Within PBEsol, TiNb2CN2 (space group P-3m1) is found to have a formation enthalpy of -1.3 eV atom⁻¹.